thermal ALD of CuAl on Al/Cu-terminated η2-CuAl(001) (axes b < c < a) from [CuI]3, then Al(CH3)2Cl, then H2, doses: 10 Pa for 2 s then 100 Pa for 10 s then 100 Pa for 10 s, with 5 s purges by a mean-field microkinetic model on r²SCAN+rVV10//rev-vdW-DF2 (worse than guessing on published processes) (remark: this model missed its lab check; growth may be false or begin too cold, as the functionals may put it too far downhill; growth from the precursor alone may be false; saturation is unsure, as dense layers rebuild the surface; unlimited, CVD-like growth from an endless supply of gas, off the film's composition) => net Al GPC at 300 °C 44 atoms/nm², net Cu GPC at 300 °C 2200 atoms/nm², net Al GPC at 400 °C 2200 atoms/nm², net Cu GPC at 400 °C 38000 atoms/nm²
thermal ALD of RuAl on Al/Ru-terminated RuAl(110) using RuCl4 and then AlH(CH3)2, doses: 10 Pa for 2 s then 100 Pa for 10 s, with 5 s purges by a mean-field microkinetic model on r²SCAN+rVV10//rev-vdW-DF2 (worse than guessing on published processes) (remark: this model missed its lab check; growth from the precursor alone may be false; some by-products' volatility is assumed; the precursor may be bound too weakly, as this method favours another spin; saturation is unsure, as dense layers rebuild the surface; the slab's lower magnetic state isn't used; growth, off the film's composition, with solid C favoured; the amount may depend on the film's assumed reach; the co-reactant alone keeps depositing its own metal) => net Al GPC at 200 °C 20 atoms/nm², net Ru GPC at 200 °C 6.7 atoms/nm²